crystal; functional; surface energy [J/m²]; clearing potential [eV]; distance to a phase boundary [eV]; segregation energy [eV]
Sb in Si(001) under H at Δμ = −0.28 eV; r²SCAN; 0.603; -1.06; 0.12; -1.43